the Σ15 (5-12)[11-2] symmetric tilt grain boundary in bcc W by r²SCAN (remark: not checked against measurements) → W_sep referenced to bulk-cut surfaces after relaxation 5.22 J/m², ideal work of cleavage of the bulk crystal on the GB planes 8.04 J/m²
Σ21 (111) twist grain boundary in rock-salt TiN by r²SCAN (remark: not checked against measurements) → W_sep referenced to bulk-cut surfaces after relaxation 5.34 J/m², ideal work of cleavage of the bulk crystal on the GB planes 7.13 J/m²